Simulation summary

At the optB88-vdW level, W substituting for Ta in Ta2Ni3Zn [P63/mmc] (1 in 12) shows a density of states within about 0.4 eV of the Fermi level of 1.081 states/eV per atom.
At the r2SCAN level, a neutral Ar interstitial defect in KMg2Cd2As3 [R-3m] (pure-element reservoirs, 32-atom supercell) shows a formation energy of 2.21 eV.
According to PBEsol, Ir3Se2Te4 [C2/m] has a volume of 22.0 Å³/atom.
According to HSE06, a neutral Sb monovacancy in In2BiSbTe4 [P2/m] (pure-element reservoirs, 32-atom supercell) (remark: doubtful: it includes the strain energy of another functional's geometry) has a formation energy of 0.10 eV.
At the r2SCAN level, a P atom occupying a S lattice site (next to 2 Ca and 4 Sn) in CaSn3S4 [Cmmm] (on 1 of 16 sublattice sites) shows a lattice constant b of 11.54 Å, a lattice constant c of 4.077 Å and a mean distance from the doped site to its 6 nearest neighbours of 2.842 Å.
At the HSE06 level, the (111) surface of Ni8N [Fm-3m] (12.3 Å film) (remark: doubtful: the cells may be in different spin or electronic states, so their differences needn't come from the stated change) shows a work function of 4.44 eV.
According to OFR2, CeNiAlSi3 [Cmcm] (remark: doubtful: it includes the strain energy of another functional's geometry) has an energy of mixing from CeNiAl4 and CeNiSi4 in the Cmcm structure of -10.55 meV/atom.
At the HSE06 level, a (100) film of BaTiNiAs2 (about 12 Å thick, with Ta for the outermost Ti) shows a theoretical band gap of 0.00 eV.
According to r2SCAN, Pb8Sn2S8TeSe [Amm2] has a hole mass (harmonic mean over directions) of 0.238 m_e.
According to BLYP, a neutral Si monovacancy (5-fold site) in Ca2Pt4SnSi3 [P-4m2] (periodic cell with 30 atoms) has a density of states within about 0.4 eV of the Fermi level of 0.424 states/eV per atom.
According to MS-PBEl, Sr8Bi3SbO2 [Amm2] (remark: doubtful: it includes the strain energy of another functional's geometry) has an energy of mixing from Sr4Bi2O and Sr4Sb2O in the I4/mmm structure of -2.125 meV/atom.
At the PET-OMAD-S (machine-learned potential) level, Zr4AsN3 [Pm-3m] shows an elastic Debye temperature of 522.2 K.
At the r2SCAN+rVV10 level, a neutral Co antisite on the Fe site in Fe2IrCo5 [I4/mmm] (periodic cell with 32 atoms) shows a density of states within about 0.4 eV of the Fermi level of 0.704 states/eV per atom, a spin polarisation near the Fermi level of -64.37 %, a net spin moment of the cell of 63.74 μB and a largest spin moment on one atom of 3.001 μB.
At the PBEsol level, the (0001) facet of Ti2Pd2Sn [R-3m] (9.5 Å thick film) shows a surface energy of 1.78 J/m2.
According to BEEF-vdW, a B atom occupying a Si lattice site (site 1 of 4) in WMoSi4C6 [P3m1] (on 1 of 16 sublattice sites) has a density of states within about 0.4 eV of the Fermi level of 0.314 states/eV per atom.
At the LDA level, NbOBr2 [P-1] shows a mean electron effective mass of 0.80 m_e.
At the r2SCAN level, a neutral K antisite on the Rb site in Cs4RbKSb2 [P-6m2] (pure-element reservoirs, 32-atom supercell) shows a formation energy of -0.09 eV.
At the BEEF-vdW level, RuPtZnAl [F-43m] shows a density of states within about 0.4 eV of the Fermi level of 0.333 states/eV per atom.
At the HSE06 level, the (100) surface of B19 MoRh [Pmma] (8.8 Å film) shows a work function of 4.52 eV.
According to PBEsol, Hg substituting for In (next to 1 As and 5 Sb) in In7As3Sb4 [C2/m] (1 in 21) has a density of states within about 0.4 eV of the Fermi level of 0.496 states/eV per atom.
According to vdW-DF3-opt2, the (110) facet of Rh5InAl4 [P4/mmm] (8.4 Å thick film) has a density of states within about 0.2 eV of the Fermi level of 0.461 states/eV per atom.
According to BEEF-vdW, a N atom occupying an O lattice site (site 1 of 3) in Ca2Co3O8 [C2/m] (on 1 of 16 sublattice sites) (remark: doubtful: it includes the strain energy of another functional's geometry) has a substitution energy of 3.50 eV.
At the r2SCAN level, a neutral N interstitial defect in TaPt9Ga2 [P4/mmm] (pure-element reservoirs, 24-atom supercell) shows a formation energy of 3.58 eV.
According to PET-OMat-S (machine-learned potential), a Sn atom occupying a Mn lattice site (5-fold site) in Mn4N3 [I4/mmm] (on 1 of 20 sublattice sites) has a substitution energy of 3.47 eV.
At the HSE06 level, the (11-20) surface of Pt2Zn4AlSi [P-6m2] (8.4 Å film) shows a theoretical band gap of 0.00 eV.
According to r2SCAN+SOC, Ga substituting for Al in TiRuRhAl [F-43m] (1 in 8) has a density of states within about 0.4 eV of the Fermi level of 0.135 states/eV per atom.
According to r2SCAN+D3(BJ)-ATM, Ti4In2C [I41/amd] has a density of states within about 0.4 eV of the Fermi level of 0.720 states/eV per atom.
At the QSGW level, Sr3Bi2 [P-3m1] shows a theoretical band gap of 0.87 eV.
According to PBEsol, a S atom occupying a Cl lattice site (4-fold site) in RbLiCl2 [Cmcm] (on 1 of 24 sublattice sites) has a substitution energy of 3.33 eV.
At the r2SCAN+D4 level, the (100) facet of K4AgCl5 [I4] (19.1 Å thick film) shows an electron affinity of 1.89 eV.
At the PBEsol level, TiCo5Al4 [P4/mmm] shows a lattice constant a of 2.870 Å and a lattice constant c of 14.04 Å.
At the HSE06 level, MgCdSSe [Cm] shows a volume of 25.8 Å³/atom.